DFT results

Crystal	Space group	Method	Result
TiNb4	C2/m	HSEsol	electronic density of states near the Fermi level (within about 0.2 eV) 1.014 states/eV per atom
KSrSb	P4/nmm	TASK	lowest photon energy hν with α ≥ 10 μm⁻¹ 3.446 eV; optical reflectivity at a wavelength of 589 nm 14.56 %; RI at 589 nm 2.234; optical extinction coefficient at a wavelength of 589 nm 0.000; RI at 193 nm 1.250; optical extinction coefficient at a wavelength of 193 nm 1.455